Simulation summary

gas-phase electron-impact dissociative ionization MoCl5(OH) + e⁻ → OH⁺ + MoCl5 + 2e⁻ by PBE0-D3(BJ)//ωB97X-D3(BJ) (remark: not checked against measurements) => thermochemical threshold at 0 K 14.82 eV
gas-phase dissociative electron attachment e⁻ + TeCl(NEtMe) → Te(NEtMe)⁻ + Cl by CCSD(T)//ωB97X-D3(BJ) (remark: not checked against measurements) => thermochemical threshold at 0 K 1.03 eV
gas-phase ion-pair formation e⁻ + WPhF5 → WPhF4⁺ + F⁻ + e⁻ by ωB97M-V//ωB97X-D3(BJ) (remark: not checked against measurements) => thermochemical threshold at 0 K 8.66 eV
gas-phase dissociative ionization e⁻ + Nb(NtBu)H → NbH⁺ + NtBu + 2 e⁻ by ωB97M-V//ωB97X-D3(BJ) (remark: not checked against measurements; unsure, as CCSD(T) disagrees) => thermochemical threshold at 0 K 12.19 eV